Calculations on an O atom (bonded to 3 Ga; 3.68 Å from the defect) at interstitial H (charge +1; as a hydroxyl; nearest metals In at 2.5 Å, In at 2.7 Å, In at 2.7 Å, Zn at 2.7 Å and Ga at 2.7 Å) in amorphous InGaZnO4 generated with a cooling rate of 3 K/ps with r2SCAN (remark: such values missed their lab check; a learned potential made the glass) yield a quadrupole coupling C_Q of ¹⁷O of 6.36 MHz and a field-gradient asymmetry η of 0.17.
Calculations on an interstitial O at the 180° domain wall on (010) in polar orthorhombic (Pca21) Hf0.5Zr0.5O2 (with the tetragonal pattern reversed and the polar layers in register, which is locally Pbca, cations ordered in planes that alternate along c, charge -2, defect at (0, 0, 0.5) of the non-polar parent's cell, one defect per 53 Å² of wall) with PBEsol on r2SCAN+rVV10 geometries (remark: not checked against measurements; the defect partly reverses its neighbours; the defect changes its form as the wall passes; uncorrected for its images' field, which can attract the wall) yield a size of its energy difference between the two domains of 0.000 eV.
With HSE06, we obtain for C on Si's site next to interstitial C in diamond cubic Si (Fd-3m) (charge 0, spin 1, about D2d symmetry, nucleus: Si with 4 Si at 2.35 to 2.36 Å, 7.22 Å from the atom with the most spin, mean of 8 alike) (remark: the isotropic part lacks core polarization) an isotropic ²⁹Si hyperfine coupling a of -3.28 MHz and an axial ²⁹Si hyperfine coupling b (A∥ = a + 2b) of -0.30 MHz.
With r2SCAN on r2SCAN+rVV10 geometries, we obtain for a surface O atom (bonded to 3 Hf, and to Hf of the adsorbate; 1.5 Å below the adsorbate-free surface's top heavy atom) beside the adsorbed product of the step O-H* + O-Hf(NEt2)3* → (O)2Hf(NEt2)2* + HNEt2 (earlier: Hf(NEt2)4 binds at O-H and loses NEt2 as HNEt2) on hydroxylated m-HfO2(-111) slab with 2.3 singly coordinated and 2.3 bridge-bonded OH groups per nm² of surface (adsorbed at an areal density of 0.76/nm²) (remark: the product may have lower forms) a Bader charge of O (ground state) of -1.37 e and a Bader charge of O (with the core hole, counting its charge) of -0.83 e.
Calculations on tetragonal (P42/nmc) HfO2 with Y on 6.25% of the cation sites, Gd on 6.25% of the cation sites and compensating vacancies on 3.12% of the O sites (stress-free, one quasi-random Hf28Y2Gd2O62 cell) with r2SCAN+rVV10 (remark: not checked against measurements; the tetragonal cell is distorted, and is tetragonal only on average) yield a shortest edge of the pseudocubic cell of 5.110 Å, a middle edge of the pseudocubic cell of 5.111 Å and a longest edge of the pseudocubic cell of 5.128 Å.
Calculations on (1-ethyl-1,4-cyclohexadiene)(ethylbenzene)ruthenium adsorbed on a full inhibitor layer of acetylacetone (enol) (bound by Hacac → C5H7O2* + ½ H2; 2.5 per nm²), less one molecule per cell, on clean Ru(0001) surface (10 Pa gas pressure, 1.57 nm² cell) with transition-state theory on optB88-vdW//r2SCAN+rVV10 (remark: not checked against measurements; with estimated vibrations) yield a log10 of the equilibrium fractional coverage by the intact molecule, ignoring reactions (250 °C) of -3.1.
With r2SCAN+rVV10 with HSE06 band edges, we obtain for substitutional tungsten on the gallium site in GaSb-I (best-case growth conditions for incorporation, μ_W = 0 eV and μ_Ga = -0.42 eV with the elemental standard states as zero) (remark: an unsure finite-size correction; not checked against measurements) a formation energy with Fermi level at valence band top (charge +1) of 3.10 eV, a formation energy with Fermi level at valence band top (charge 0) of 3.56 eV, a formation energy with Fermi level at valence band top (charge -1) of 4.28 eV and a formation energy with Fermi level in mid gap of 3.54 eV.
Calculations on the gas-phase reaction SiI3N(C(CH3)(NCH(CH3)2))(CH(CH3)2) → SiI3N(C(CH3)(NCH(CH3)2))(CHCH3) + CH3 with ωB97M(2)//PBE0-D3(BJ) (remark: not checked against measurements) yield a reaction enthalpy at 298 K of 335.3 kJ/mol.